Calculated properties

InGaZnO4 (amorphous, OH coverage 6.9 nm⁻²), reaction O-H* + InMe2(dmp) → O-InMe(dmp)* + CH4 (first ligand exchange; dmp = 3-dimethylaminopropyl), periodic cell with a 1.16 nm² cross section; RPBE//r2SCAN+rVV10 (remark: r2SCAN+rVV10 missed its lab check on barriers; one patch of a glass that a learned potential made); activation barrier (from the adsorbed state) 0.51 eV; transition-state energy (relative to the separated reactants) 0.79 eV; reverse barrier (from the adsorbed products) 1.78 eV; overall barrier (largest rise from any state to a later one, desorption included) 0.79 eV
amorphous Ga-Zn oxide (Ga:Zn = 5:1), O atom (bonded to 3 Ga; 3.80 Å from the defect) at an O vacancy with one H 3.9 Å away (charge -1; as H on metal; the missing O was bonded to 2 Ga and 2 Zn; the metals nearest to the vacant site are Ga at 1.4 Å, Ga at 1.7 Å, Ga at 2.1 Å, Ga at 3.0 Å and Ga at 3.6 Å); DFT (r2SCAN) (remark: such values missed their lab check; a learned potential made the glass; metals trap two of the electrons); quadrupole coupling C_Q of ¹⁷O 5.91 MHz; field-gradient asymmetry η 0.57
clean (010) face of orthorhombic NiSi (Pnma, shortest axis b), Cl atom (bonded to Si of the surface) of reacted WCl5 (split into Cl4W (on Ni and Si) and Cl (on Si)), adsorbed at a surface density of 0.89 × 10¹⁴ per cm²; RPBE ΔSCF on r2SCAN+rVV10 geometries (remark: its lab check passed, but had no case like this; the thin slab distorts; the surface is metastable, as it has a lower form; other products may be lower); core-level Cl 2p3/2 binding energy (from the Fermi level, calibrated to one measured line) 198.55 eV
shorted thin-film capacitor of wurtzite-structured Al0.86Sc0.14N(0001) with Nb-terminated NbN(111) as top and bottom electrodes, thickness = 8 cation planes, lower-concentration cation in ordered zigzag chains, misfit strain applied to the rock-salt NbN electrodes, abrupt interfaces and a single domain assumed; spin-polarized r2SCAN+rVV10 on geometries relaxed without spin (remark: the same calculation in r2SCAN+rVV10 missed its lab check; includes any change in the interface's bonding); change in the electron barrier on polarization switching (pointing away from the electrode minus toward it) -1.02 eV